According to r2SCAN+D3(BJ), Sr3Ga3Ge2TaO14 (P321) (+3% biaxial strain in the (0001) plane) has an atomic volume of 13.9 Å³/atom.